Ag2TlCsBr6 (R3) by r2SCAN+rVV10 → enthalpy of formation -0.80 eV/atom
IrPdAgF6 (P42nm) by r2SCAN → enthalpy of formation -1.39 eV/atom
eta-Nb3Fe3N (Fd-3m) by r2SCAN → enthalpy of formation -0.48 eV/atom
La4CoRh (C2/m) by r2SCAN → enthalpy of formation -0.28 eV/atom
Ga9In3Au2 (Immm) by r2SCAN → enthalpy of formation -0.01 eV/atom
Ru3CuSr4O12 (Im-3m) by r2SCAN → enthalpy of formation -1.97 eV/atom
PuYbLi2F8 (I-4) by r2SCAN → enthalpy of formation -3.85 eV/atom
MnFe2Ru (I4/mmm) by r2SCAN → enthalpy of formation 0.05 eV/atom
Ni13Y3B2 (P6/mmm) by r2SCAN → enthalpy of formation -0.40 eV/atom
AuPd2F11 (Ibam) by r2SCAN+rVV10 → enthalpy of formation -1.24 eV/atom
AgLa2Si (P21/m) by r2SCAN → enthalpy of formation -0.51 eV/atom
IrRhSrAs2 (I-4m2) by r2SCAN → enthalpy of formation -0.80 eV/atom
Ca4Sr5Ba4 (I4/m) by r2SCAN → enthalpy of formation 0.03 eV/atom
Pa2Tl2Se5 (Cmce) by r2SCAN+rVV10 → enthalpy of formation -1.26 eV/atom
Au3Rb3As2 (R-3m) by r2SCAN+rVV10 → enthalpy of formation -0.55 eV/atom
W4AlS8 (F-43m) by r2SCAN → enthalpy of formation -0.85 eV/atom